Ca$_5$RhPd$_4$(110) (No. 123), 9.9 Å film
functional: PBEsol
density of electronic states g(E) within roughly 0.2 eV on either side of the Fermi level: 0.399 states/eV per atom

Ti$_8$C$_4$N$_3$O (No. 166), neutral titanium-site vacancy (next to 3 C, 2 N and 1 O), 32-atom cell, from the pure elements
functional: PBEsol
E$_{form}$: 5.5 eV

HfWSi (Pnma), Re substituting for W, 1 in 8
functional: HSE06
density of electronic states g(E) within roughly 0.4 eV on either side of the Fermi level: 0.344 states/eV per atom

Ti$_3$AgCu$_4$ (No. 25), neutral titanium-site vacancy (next to 8 Cu and 4 Ti), 32-atom cell
functional: r²SCAN
mean radial displacement of the defect's first coordination shell (positive outward): -0.055 angstrom
maximum host-atom displacement: 0.344 angstrom

SnGe$_2$(100) (No. 74), 8.4 Å film, hydrogen-capped
functional: optB88-vdW
calculated lowest direct bandgap: 0.907 eV

Ba$_2$NiF$_6$(10$\bar{1}$0) (No. 164), 9.9 Å film
functional: HSE06
max. atomic spin moment m$_s$: 1.784 Bohr magnetons

BeCd$_2$O$_3$ (No. 36), substitutional zinc on the cadmium site, 1 in 16
functional: HSE06
substitution energy: -0.9 eV

Au2Cu13 (P-1), (010) surface, 10.8 Å film
functional: HSE06
E$_{vac}$ − E$_F$: 4.4 eV

W$_4$Mo$_3$ (No. 12)
functional: MACE-MPA-0 (machine-learned potential)
K$_0$: 342 GPa

Ti$_2$CrIr$_2$CoGa$_2$ (No. 115), substitutional vanadium on the chromium site, 1 in 4
functional: r²SCAN
remark: doubtful
spin polarization near E$_F$: 6.81 %
net spin magnetization integrated over the cell: 17.15 Bohr magnetons

ordered ZnS$_{0.75}$Te$_{0.25}$ (No. 115), neutral zinc-on-tellurium antisite, 32-atom cell, from the pure elements
functional: PBEsol
E$_{form}$: 2.6 eV

Ru$_3$CoRh$_2$Al$_6$ (No. 65), substitutional nickel on the cobalt site, 1 in 4
functional: MACE-MPA-0 (machine-learned potential)
substitution energy: -0.3 eV

Ba$_4$Pt$_4$In$_2$SnPbGe$_8$ (No. 107)
functional: HSE06
density of electronic states g(E) within roughly 0.4 eV on either side of the Fermi level: 0.295 states/eV per atom
alloy formation enthalpy from the P4mm parent compounds Ba$_2$Pt$_2$InSnGe$_4$ and Ba$_2$Pt$_2$InPbGe$_4$: 0.220 meV atom⁻¹

Zn3Ga2Ge3N8 (P-4)
functional: PET-OMat-S (machine-learned potential)
G$_H$: 94.85 GPa
aggregate Young's modulus Y (VRH): 237.2 GPa
elastic stiffness coefficient c$_{11}$: 240.1 GPa
elastic stiffness coefficient c$_{12}$: 116.5 GPa
elastic stiffness coefficient c$_{13}$: 120.9 GPa
elastic stiffness coefficient c$_{33}$: 229.4 GPa

ZrFeOs$_2$B$_2$ (No. 65)
functional: PBEsol
E$_f$: -0.4 eV atom⁻¹

K$_3$H$_2$F (No. 71)
functional: r2SCAN+D3(BJ)-ATM+SOC
calculated electronic band gap: 4.2 eV